Calculated properties

Pt3MoSe8 (C2/m, monoclinic); rev-vdW-DF2; volume per atom 21.0 Å3/atom
C6H2B2Cl2S4 (P-1); r2SCAN+D3(BJ); volume per atom 17.8 Å3/atom
Mo2Na8N4SO3 (P1, triclinic), at 7.5 GPa; r2SCAN meta-GGA (remark: doubtful); direction-averaged hole mass mh (harmonic mean) 5.752 m_0
magnesium pyroarsenate (P-1, triclinic); GGA-PBEsol (remark: doubtful); direction-averaged hole mass mh (harmonic mean) 4.070 m_0
Gd3Al5O12 (Ia-3d); r2SCAN meta-GGA; bulk modulus B 185 GPa
NbTiO4 (I-4m2, tetragonal), under +4.5% shear between [100] and [001]; GGA-PBEsol; near-Fermi-level density of states (DOS, window half-width ≈ 0.2 eV) 0.612 states/eV per atom; DOS spin polarization near EF 52.55 %; largest local magnetic moment (spin contribution) 0.393 Bohr magnetons; strain energy per atom 2.243 meV/atom; σ_shear 1.339 GPa
AgAuBa (C2/m, monoclinic), ε_[100] = -0.75%, uniaxial; GGA-PBEsol; near-Fermi-level density of states (DOS, window half-width ≈ 0.2 eV) 0.401 states/eV per atom; strain energy per atom 0.201 meV/atom; uniaxial stress (tension positive) -0.350 GPa
Ag4SeF2 (I4/mmm, tetragonal); HSE06+D3; calculated bandgap 1.98 eV
GaCoMnTi (F-43m, cubic), biaxial ε∥ = -2.4%, (001) plane; DFT-LDA; volume per atom 11.5 Å3/atom
RhIrMn3Se8 (Cm, monoclinic); MACE-MPA-0 (machine-learned potential) (remark: not the ground state); volume per atom 22.4 Å3/atom
GaCrV2O6 (R3, rhombohedral); GGA-PBEsol; 589 nm reflectivity 25.94 %; refractive index n (λ = 589 nm) 2.666; imaginary refractive index (589 nm) 0.980; refractive index n (λ = 193 nm) 2.305; imaginary refractive index (193 nm) 1.443
Ti4TaCrC4 (P3m1); HSE06 hybrid DFT; near-Fermi-level density of states (DOS, window half-width ≈ 0.2 eV) 0.291 states/eV per atom; DOS spin polarization near EF 8.43 %